Simulation summary

Cd2OSe in I-42d, (110) surface, 7.9 Å film
functional: r2SCAN+D4
computed minimum direct band gap: 1.155 eV

InAl₃As₂Sb₂ in P3m1, No. 156, (112̄0) facet, 6.4 Å thin film
functional: hybrid DFT (HSE06)
computed minimum direct band gap: 1.232 eV